- chalcopyrite GeMgP2: derived from AMSET without the carriers' screening of phonons (r2SCAN's bands fitted to HSE06's, with spin-orbit coupling), and from the phonons' Boltzmann equation (r2SCAN) ZT_max (p-type, T = 600 K, κph scaled from 300 K) 0.098
- Cd2CuGaTe4 [I-42m]: derived from AMSET without the carriers' screening of phonons (r2SCAN's bands fitted to HSE06's, with spin-orbit coupling), and from the phonons' Boltzmann equation (r2SCAN) ZT_max (p-type, T = 600 K, κph scaled from 300 K) 0.387
- Li2PtO2 [Immm]: derived from AMSET without the carriers' screening of phonons (r2SCAN's bands fitted to HSE06's, with spin-orbit coupling), and from the phonons' Boltzmann equation (r2SCAN+rVV10) ZT_max (p-type, T = 600 K, κph scaled from 300 K) 0.060
- AlCuS4Sn [Imma]: derived from AMSET without the carriers' screening of phonons (r2SCAN's bands fitted to HSE06's, with spin-orbit coupling), and from the phonons' Boltzmann equation (r2SCAN) ZT_max (p-type, T = 600 K, κph scaled from 300 K) 0.464
- CuBe2GaSe4 [I-42m]: derived from AMSET without the carriers' screening of phonons (r2SCAN's bands fitted to HSE06's, with spin-orbit coupling), and from the phonons' Boltzmann equation (r2SCAN) ZT_max (p-type, T = 600 K, κph scaled from 300 K) 0.103
- stannite-type CuGaSe4Zn2: derived from AMSET without the carriers' screening of phonons (r2SCAN's bands fitted to HSE06's, with spin-orbit coupling), and from the phonons' Boltzmann equation (r2SCAN+rVV10) ZT_max (p-type, T = 600 K, κph scaled from 300 K) 0.176
- ordered Ga0.875Al0.125As [F-43m]: derived from AMSET without the carriers' screening of phonons (r2SCAN's bands fitted to HSE06's, with spin-orbit coupling), and from the phonons' Boltzmann equation (r2SCAN) ZT_max (p-type, T = 600 K, κph scaled from 300 K) 0.127
- Ba3In2P4 [C2/c]: derived from AMSET without the carriers' screening of phonons (r2SCAN's bands fitted to HSE06's, with spin-orbit coupling), and from the phonons' Boltzmann equation (r2SCAN+rVV10) ZT_max (p-type, T = 600 K, κph scaled from 300 K) 0.225
- wurtzite InP: derived from AMSET without the carriers' screening of phonons (r2SCAN's bands fitted to HSE06's, with spin-orbit coupling), and from the phonons' Boltzmann equation (r2SCAN+rVV10) ZT_max (p-type, T = 600 K, κph scaled from 300 K) 0.061
- chalcopyrite-type P2SnZn: derived from AMSET without the carriers' screening of phonons (r2SCAN's bands fitted to HSE06's, with spin-orbit coupling), and from the phonons' Boltzmann equation (r2SCAN+rVV10) ZT_max (p-type, T = 600 K, κph scaled from 300 K) 0.155
- beta-Ca3N2: derived from AMSET without the carriers' screening of phonons (r2SCAN's bands fitted to HSE06's, with spin-orbit coupling), and from the phonons' Boltzmann equation (r2SCAN) ZT_max (p-type, T = 600 K, κph scaled from 300 K) 0.108
- chalcopyrite P2SiZn: derived from AMSET without the carriers' screening of phonons (r2SCAN's bands fitted to HSE06's, with spin-orbit coupling), and from the phonons' Boltzmann equation (r2SCAN) ZT_max (p-type, T = 600 K, κph scaled from 300 K) 0.184